Computed values

* bimolecular gas-phase exchange InCl3 + In(CH3)3 → In(CH3)Cl2 + In(CH3)2Cl: ωB97X-D3(BJ) newly formed In–C bond distance in product 1 2.11 angstrom, Mayer bond index for the In-C bond formed in the first product 1.08, charge on In in the first product from Hirshfeld population analysis 0.64 e, length of the newly formed In–Cl bond in the second product 2.36 angstrom, MBO of the newly formed In–Cl bond in product 2 0.92, Hirshfeld (stockholder) charge on the second product's In atom 0.62 e